Computed values

- PbSnSSe (space group Amm2), -3% uniaxial strain along [100]: rev-vdW-DF2 elastic strain energy 4.199 meV atom⁻¹, longitudinal stress in uniaxial tension (+) or compression (−) -1.678 GPa
- Co2NiSi6 (space group I4/mmm), -2% uniaxial strain along [110]: GFN1-xTB (tight binding) elastic strain energy 0.589 meV atom⁻¹, longitudinal stress in uniaxial tension (+) or compression (−) -1.096 GPa
- monoclinic CdZnSSe (space group Pm), uniaxial strain ε = -2% along [010]: PET-OMAD-S+D3(BJ) (machine-learned potential) elastic strain energy 1.812 meV atom⁻¹, longitudinal stress in uniaxial tension (+) or compression (−) -1.275 GPa
- LaAgOS (space group P3m1), +2.25% shear strain between [1-100] and [0001]: PW91 elastic strain energy 0.322 meV atom⁻¹, shear stress component 0.206 GPa
- trigonal ZnCd₂SeTe₂ (space group P3m1), under biaxial strain of +1.6% in the (10-10) plane, other dimensions fixed: PBE (remark: doubtful: it includes the strain energy of another functional's geometry) elastic strain energy -8.107 meV atom⁻¹
- Ti2N2O (space group Cmc21), +0.5% uniaxial strain along [100]: PBEsol elastic strain energy 0.126 meV atom⁻¹, longitudinal stress in uniaxial tension (+) or compression (−) 0.547 GPa
- cubic SnRb₈GeS₈ (space group F-43m), uniaxial strain ε = +0.5% along [001]: MACE-MPA-0 (machine-learned potential) elastic strain energy 0.049 meV atom⁻¹, longitudinal stress in uniaxial tension (+) or compression (−) 0.086 GPa
- vacancy-ordered double perovskite SnCs₂Cl₆, (001)-plane biaxial strain: +2%: PBEsol elastic strain energy 1.385 meV atom⁻¹, average in-plane stress (tensile positive) 0.339 GPa
- hexagonal WSi2 (space group P6222), +2.25% biaxial strain in the (10-10) plane, other dimensions held: PBEsol elastic strain energy 23.41 meV atom⁻¹, average in-plane stress (tensile positive) 11.90 GPa
- wurtzite CdSe, uniaxial strain ε = -3% along [0001]: MACE-MPA-0 (machine-learned potential) elastic strain energy 4.627 meV atom⁻¹, longitudinal stress in uniaxial tension (+) or compression (−) -1.613 GPa
- tetragonal Al₂CoIr (space group P4/mmm), uniaxial strain ε = +2.4% along [001]: CHGNet 0.3.0 (machine-learned potential) elastic strain energy 1.139 meV atom⁻¹, longitudinal stress in uniaxial tension (+) or compression (−) 1.540 GPa
- Ruddlesden–Popper Zr₂Ba₃O₇, [110]–[001] shear strain: +4.5%: PET-OMAD-S (machine-learned potential) elastic strain energy 5.454 meV atom⁻¹, shear stress component 2.429 GPa
- trigonal Zn₃S₂Se (space group P3m1), (0001)-plane biaxial strain: -1.5%: PBE+D3(BJ) elastic strain energy 3.658 meV atom⁻¹, average in-plane stress (tensile positive) -2.033 GPa
- Pb3ZrTi2O9 (space group Pm), +3% shear strain between [100] and [010]: PBEsol elastic strain energy 1.764 meV atom⁻¹, shear stress component 1.638 GPa
- monoclinic SnSi₅Ge₆ (space group C2), (010)-plane biaxial strain: +2%: PET-MAD-S 1.6 (machine-learned potential) elastic strain energy 6.663 meV atom⁻¹, average in-plane stress (tensile positive) 2.290 GPa
- AgO (space group P42/mmc), -1.6% biaxial strain in the (001) plane: PET-OMAD-S (machine-learned potential) elastic strain energy 1.760 meV atom⁻¹, average in-plane stress (tensile positive) -1.217 GPa
- monoclinic Nb₅TaC₂N₄ (space group C2/m), (010)-plane biaxial strain: -0.8%: PET-OMAD-S (machine-learned potential) elastic strain energy 2.063 meV atom⁻¹, average in-plane stress (tensile positive) -3.968 GPa
- trigonal MoSeS (space group P-3m1), (0001)-plane biaxial strain: +2.4%: GFN1-xTB (tight binding) (remark: doubtful: it relaxed to a cell whose proportions differ from the given one's by over 8%) elastic strain energy 11.16 meV atom⁻¹, average in-plane stress (tensile positive) 3.744 GPa
- orthorhombic MoW (space group Cmmm), (010)-plane biaxial strain: -1%: EAM (force field) elastic strain energy 5.256 meV atom⁻¹, average in-plane stress (tensile positive) -5.388 GPa
- chalcopyrite MgSiP2 (space group I-42d), +0.8% uniaxial strain along [001]: MACE-MPA-0 (machine-learned potential) elastic strain energy 0.158 meV atom⁻¹, longitudinal stress in uniaxial tension (+) or compression (−) 0.307 GPa
- orthorhombic MoW₂Nb (space group Imm2), [001]–[100] shear strain: +1.8%: PET-OMAD-S (machine-learned potential) elastic strain energy 1.367 meV atom⁻¹, shear stress component 1.535 GPa
- orthorhombic Ge₃Si (space group Pmn2₁), uniaxial strain ε = -0.75% along [001]: MACE-MPA-0 (machine-learned potential) elastic strain energy 0.462 meV atom⁻¹, longitudinal stress in uniaxial tension (+) or compression (−) -0.876 GPa
- monoclinic AlSc₃N₄ (space group C2/m), (001)-plane biaxial strain: -2.4%: r2SCAN elastic strain energy 19.62 meV atom⁻¹, average in-plane stress (tensile positive) -12.90 GPa
- alpha-AlH₃, under biaxial strain of -2.4% in the (0001) plane, other dimensions fixed: r2SCAN elastic strain energy 2.925 meV atom⁻¹, average in-plane stress (tensile positive) -2.105 GPa
- monoclinic Al₂Mg₃N₄ (space group C2/c), under biaxial strain of -2.25% in the (010) plane, other dimensions fixed: PBEsol elastic strain energy 9.582 meV atom⁻¹, average in-plane stress (tensile positive) -6.468 GPa
- C15 Ni₂La (space group Fd-3m), under biaxial strain of +1% in the (110) plane, other dimensions fixed: PET-OMat-S (machine-learned potential) elastic strain energy 2.171 meV atom⁻¹, average in-plane stress (tensile positive) 2.091 GPa
- orthorhombic Ti₂SnSr₃O₉ (space group Cmmm), (001)-plane biaxial strain: +1.6%: MACE-MPA-0 (machine-learned potential) elastic strain energy 6.431 meV atom⁻¹, average in-plane stress (tensile positive) 4.859 GPa
- zinc-blende ZnS (space group F-43m), +1.5% uniaxial strain along [111], other dimensions held: MACE-MPA-0 (machine-learned potential) elastic strain energy 1.854 meV atom⁻¹, longitudinal stress in uniaxial tension (+) or compression (−) 1.940 GPa
- trigonal TiHfSSe₃ (space group P3m1), uniaxial strain ε = +1.5% along [11-20]: PBE+D3(BJ) elastic strain energy 1.617 meV atom⁻¹, longitudinal stress in uniaxial tension (+) or compression (−) 1.680 GPa
- orthorhombic SiGe (space group Imm2), under biaxial strain of -1.5% in the (001) plane, other dimensions fixed: PBE elastic strain energy 5.720 meV atom⁻¹, average in-plane stress (tensile positive) -2.682 GPa
- CuAu-ordered GaInSb₂, under biaxial strain of +2% in the (001) plane, other dimensions fixed: PET-OMAD-S+D3(BJ) (machine-learned potential) elastic strain energy 7.619 meV atom⁻¹, average in-plane stress (tensile positive) 1.897 GPa
- monoclinic AlGaLi₂O₄ (space group Pc), under biaxial strain of +3% in the (001) plane, other dimensions fixed: PBEsol elastic strain energy 10.49 meV atom⁻¹, average in-plane stress (tensile positive) 5.483 GPa